First-principles data

When orthorhombic Y2Ge [#63] is calculated with r²SCAN+rVV10, the B0 is 64 GPa.
When a (0 1 0)-oriented surface of orthorhombic SiS [#36] is calculated with r²SCAN+D4, the ionization potential is 5.17 eV.